r²SCAN+rVV10 gives CO adsorbed on α-cristobalite SiO2(101) with 4.9 OCH3 per nm² (molecular adsorption, coverage 0.61 nm⁻²) (remark: at best metastable, as a reacted form is lower in r2SCAN+rVV10) a closest-contact distance between adsorbate C and surface O atoms not bonded to each other of 2.93 Å and a largest-magnitude change in C-O bond length on adsorption (signed) of 0.001 Å.